crystal & space group & system & measured & method & remark & result \\
\hline
orthorhombic SnSe & Pnma, orthorhombic & - & smallest direct gap = 1.2 eV (orthorhombic, 300 K) & PBE & - & computed min. direct gap 0.649 eV \\
InGaAl2Sb4 & Amm2 & Cd substituting for Ga, 1 in 4 & - & r2SCAN & - & computed maximum bandgap in the neighbourhood of the Fermi energy 0.661 eV; computed HOMO-LUMO energy gap ΔE_HL 0.000 eV \\
MnFe3Ni2 & P4/mmm, tetragonal & - & - & PET-OMat-S (machine-learned potential) & - & Hill shear modulus 86.63 GPa; Young's modulus (Voigt–Reuss–Hill average) 215.9 GPa; elastic tensor component C11 298.7 GPa; elastic tensor component C12 3.74 GPa; elastic tensor component C13 114.2 GPa; elastic tensor component C33 217.5 GPa \\
Cu2GaAlO4 & P-3m1 & neutral Cu-on-Ga antisite, under -1.2% of biaxial strain in the (0001) plane, 32-atom cell & - & PBEsol & - & mean outward NN displacement Δr around the defect 0.027 angstrom; greatest distance moved by any host atom 0.034 angstrom \\
Ni2GeSi & P2_1, monoclinic & - & - & PBE & - & formation enthalpy -0.27 eV/atom \\
CoCuAl2 & Cmmm, orthorhombic & - & - & r2SCAN & doubtful & electronic density of states near the Fermi level (within about 0.4 eV) 0.564 states/eV per atom \\
GaAlO3 & R-3, rhombohedral & (0001) facet, d_slab = 4.5 Å & - & HSE06@PBE & - & valence band maximum below the vacuum level 7.21 eV \\
MgZnSn2O6 & R3, rhombohedral & - & - & MACE-MPA-0 (machine-learned potential) & - & Hill shear modulus 57.73 GPa; Young's modulus (Voigt–Reuss–Hill average) 153.1 GPa; elastic tensor component C11 269.2 GPa; elastic tensor component C12 125.2 GPa; elastic tensor component C13 84.10 GPa; elastic tensor component C33 215.7 GPa \\